Calculated properties

crystal; space group; method; remark; enthalpy of formation [eV per atom]
HfSn3S7Se; R3m; PET-OMat-S (machine-learned potential); -; -0.63
BeAlSiP3; #9; optPBE-vdW; -; -0.50
MoBiAs; #36; PET-MAD-S 1.6 (machine-learned potential); -; 0.20
In2S2Te; I41md; optPBE-vdW; -; -0.54
Hg2MnZnS2Se2; #1; DFT (LDA); doubtful: it includes the strain energy of another functional's geometry; -0.40
Ag2Al; #65; hybrid DFT (HSE06); -; -0.05
ordered Si0.75Ge0.25O2; #148; DFT (r2SCAN); -; -2.26
Mo4ZrN4; I4/m; DFT-PBEsol; -; -0.64
Rb2AuCl; Fm-3m; DFT (LDA); -; -1.09
Mg6NPSb2; Fm-3m; DFT (r2SCAN); -; -0.65
RuCuGaAl; #216; DFT (r2SCAN); -; -0.30
Bi3S3O2; I4/mmm; HSE06+D3(BJ); -; -0.82